DFT results

We ran r²SCAN on the 119Sn nuclear gamma resonance (NGR) spectrum of Ti5Ru6Sn in No. 71 and found that its isomeric shift of Sn referred to CaSnO3 or SnO2 is 1.24 mm/s, its electric quadrupole splitting at the tin nucleus is 0.20 mm/s, its main component Vzz of the EFG tensor at Sn is -2.26 ×10²¹ V/m² and its EFG asymmetry parameter η at the Sn site is 0.67. We ran r²SCAN on the 119Sn nuclear gamma resonance (NGR) spectrum of GaAlSn in No. 216 and found that its isomeric shift of Sn referred to CaSnO3 or SnO2 is 2.29 mm/s and its electric quadrupole splitting at the tin nucleus is 0.00 mm/s. When the 119Sn nuclear gamma resonance (NGR) spectrum of Ba2Ga3Sn in No. 25 is calculated with r²SCAN, the isomeric shift of Sn referred to CaSnO3 or SnO2 is 1.88 mm/s, the electric quadrupole splitting at the tin nucleus is 0.58 mm/s, the main component Vzz of the EFG tensor at Sn is -7.00 ×10²¹ V/m² and the EFG asymmetry parameter η at the Sn site is 0.16. We ran r²SCAN on the 119Sn nuclear gamma resonance (NGR) spectrum of Mg3Ni4Sn2 in No. 164 and found that its isomeric shift of Sn referred to CaSnO3 or SnO2 is 1.44 mm/s, its electric quadrupole splitting at the tin nucleus is -0.34 mm/s, its main component Vzz of the EFG tensor at Sn is 4.07 ×10²¹ V/m² and its EFG asymmetry parameter η at the Sn site is 0.00. When the 119Sn nuclear gamma resonance (NGR) spectrum of CrSnVO6 in No. 102 is calculated with r²SCAN, the isomeric shift of Sn referred to CaSnO3 or SnO2 is 0.13 mm/s, the electric quadrupole splitting at the tin nucleus is 0.31 mm/s, the main component Vzz of the EFG tensor at Sn is -3.66 ×10²¹ V/m² and the EFG asymmetry parameter η at the Sn site is 0.30. We ran r2SCAN+rVV10 on the 119Sn nuclear gamma resonance (NGR) spectrum of ammonium stannic chloride ((NH4)2SnCl6) in No. 225 and found that its isomeric shift of Sn referred to CaSnO3 or SnO2 is 0.66 mm/s and its electric quadrupole splitting at the tin nucleus is 0.00 mm/s. We ran r²SCAN on the 119Sn nuclear gamma resonance (NGR) spectrum of Zr2NbSn in No. 123 and found that its isomeric shift of Sn referred to CaSnO3 or SnO2 is 1.67 mm/s, its electric quadrupole splitting at the tin nucleus is 0.46 mm/s, its main component Vzz of the EFG tensor at Sn is -5.57 ×10²¹ V/m² and its EFG asymmetry parameter η at the Sn site is 0.00. We ran r²SCAN on the 119Sn Mössbauer spectrum of SrRh6Sn3Si in P-6m2 and found that its isomeric shift of Sn referred to CaSnO3 or SnO2 is 1.69 mm/s, its electric quadrupole splitting at the tin nucleus is -1.06 mm/s, its main component Vzz of the EFG tensor at Sn is 12.3 ×10²¹ V/m² and its EFG asymmetry parameter η at the Sn site is 0.53. When the 119Sn Mössbauer spectrum of Ti3NbSn2 in P-3m1 is calculated with r²SCAN, the isomeric shift of Sn referred to CaSnO3 or SnO2 is 1.58 mm/s, the electric quadrupole splitting at the tin nucleus is -0.31 mm/s, the main component Vzz of the EFG tensor at Sn is 3.79 ×10²¹ V/m² and the EFG asymmetry parameter η at the Sn site is 0.00. We ran r²SCAN on the 119Sn nuclear gamma resonance (NGR) spectrum of LaCo4Sn12 in No. 204 and found that its isomeric shift of Sn referred to CaSnO3 or SnO2 is 2.23 mm/s, its electric quadrupole splitting at the tin nucleus is 1.79 mm/s and its main component Vzz of the EFG tensor at Sn is -20.6 ×10²¹ V/m². When the 119Sn nuclear gamma resonance (NGR) spectrum of Cs2SnSb in No. 26 is calculated with r2SCAN+rVV10, the isomeric shift of Sn referred to CaSnO3 or SnO2 is 2.46 mm/s, the electric quadrupole splitting at the tin nucleus is 1.10 mm/s, the main component Vzz of the EFG tensor at Sn is -12.0 ×10²¹ V/m² and the EFG asymmetry parameter η at the Sn site is 0.83. When the 119Sn Mössbauer spectrum of YRuSn2 in Cmcm is calculated with r²SCAN, the isomeric shift of Sn referred to CaSnO3 or SnO2 is 1.68 mm/s, the electric quadrupole splitting at the tin nucleus is -1.29 mm/s, the main component Vzz of the EFG tensor at Sn is 15.4 ×10²¹ V/m² and the EFG asymmetry parameter η at the Sn site is 0.27. We ran r²SCAN on the 119Sn nuclear gamma resonance (NGR) spectrum of MgRh2Sn2 in No. 127 and found that its isomeric shift of Sn referred to CaSnO3 or SnO2 is 1.48 mm/s, its electric quadrupole splitting at the tin nucleus is -0.60 mm/s, its main component Vzz of the EFG tensor at Sn is 6.81 ×10²¹ V/m² and its EFG asymmetry parameter η at the Sn site is 0.62. We ran r2SCAN+rVV10 on the 119Sn Mössbauer spectrum of Tl3InSn3S8 in R-3m and found that its isomeric shift of Sn referred to CaSnO3 or SnO2 is 2.11 mm/s, its electric quadrupole splitting at the tin nucleus is -0.26 mm/s, its main component Vzz of the EFG tensor at Sn is 3.13 ×10²¹ V/m² and its EFG asymmetry parameter η at the Sn site is 0.35. When the 119Sn Mössbauer spectrum of RbK2Sn2Br7 in Imm2 is calculated with r2SCAN+rVV10, the isomeric shift of Sn referred to CaSnO3 or SnO2 is 3.81 mm/s, the electric quadrupole splitting at the tin nucleus is 0.89 mm/s, the main component Vzz of the EFG tensor at Sn is -10.2 ×10²¹ V/m² and the EFG asymmetry parameter η at the Sn site is 0.59. When the 119Sn nuclear gamma resonance (NGR) spectrum of Cu15Al4Sn in No. 123 is calculated with r²SCAN, the isomeric shift of Sn referred to CaSnO3 or SnO2 is 1.50 mm/s, the electric quadrupole splitting at the tin nucleus is -0.14 mm/s, the main component Vzz of the EFG tensor at Sn is 1.75 ×10²¹ V/m² and the EFG asymmetry parameter η at the Sn site is 0.00. We ran r²SCAN on the 119Sn nuclear gamma resonance (NGR) spectrum of Ni3Pd3Sn2 in No. 47 and found that its isomeric shift of Sn referred to CaSnO3 or SnO2 is 1.54 mm/s, its electric quadrupole splitting at the tin nucleus is 0.05 mm/s, its main component Vzz of the EFG tensor at Sn is -0.57 ×10²¹ V/m² and its EFG asymmetry parameter η at the Sn site is 0.78. We ran r²SCAN on the 119Sn nuclear gamma resonance (NGR) spectrum of Mg4Sn in No. 74 and found that its isomeric shift of Sn referred to CaSnO3 or SnO2 is 2.13 mm/s, its electric quadrupole splitting at the tin nucleus is 0.09 mm/s, its main component Vzz of the EFG tensor at Sn is 0.90 ×10²¹ V/m² and its EFG asymmetry parameter η at the Sn site is 0.98. We ran r2SCAN+rVV10 on the 119Sn nuclear gamma resonance (NGR) spectrum of Rb2CdSnBr6 in No. 148 and found that its isomeric shift of Sn referred to CaSnO3 or SnO2 is 4.15 mm/s, its electric quadrupole splitting at the tin nucleus is -0.12 mm/s, its main component Vzz of the EFG tensor at Sn is 1.44 ×10²¹ V/m² and its EFG asymmetry parameter η at the Sn site is 0.00. We ran r2SCAN+rVV10 on the 119Sn nuclear gamma resonance (NGR) spectrum of LaCuSnSe3 in No. 63 and found that its isomeric shift of Sn referred to CaSnO3 or SnO2 is 3.92 mm/s, its electric quadrupole splitting at the tin nucleus is 0.31 mm/s, its main component Vzz of the EFG tensor at Sn is -3.64 ×10²¹ V/m² and its EFG asymmetry parameter η at the Sn site is 0.27. When the 119Sn nuclear gamma resonance (NGR) spectrum of NbVSn in No. 107 is calculated with r²SCAN, the isomeric shift of Sn referred to CaSnO3 or SnO2 is 1.58 mm/s, the electric quadrupole splitting at the tin nucleus is 0.88 mm/s, the main component Vzz of the EFG tensor at Sn is -10.6 ×10²¹ V/m² and the EFG asymmetry parameter η at the Sn site is 0.00. We ran r2SCAN+rVV10 on the 119Sn Mössbauer spectrum of CsYSnBr6 in P312 and found that its isomeric shift of Sn referred to CaSnO3 or SnO2 is 4.24 mm/s, its electric quadrupole splitting at the tin nucleus is -0.01 mm/s, its main component Vzz of the EFG tensor at Sn is 0.13 ×10²¹ V/m² and its EFG asymmetry parameter η at the Sn site is 0.00. When the 119Sn Mössbauer spectrum of SrAg2SnSe4 in I222 is calculated with r2SCAN+rVV10, the isomeric shift of Sn referred to CaSnO3 or SnO2 is 1.61 mm/s, the electric quadrupole splitting at the tin nucleus is -0.10 mm/s, the main component Vzz of the EFG tensor at Sn is 1.14 ×10²¹ V/m² and the EFG asymmetry parameter η at the Sn site is 0.70. We ran r²SCAN on the 119Sn nuclear gamma resonance (NGR) spectrum of Y3Ag3SnS8 in No. 166 and found that its isomeric shift of Sn referred to CaSnO3 or SnO2 is 1.14 mm/s, its electric quadrupole splitting at the tin nucleus is 0.13 mm/s, its main component Vzz of the EFG tensor at Sn is -1.55 ×10²¹ V/m² and its EFG asymmetry parameter η at the Sn site is 0.00.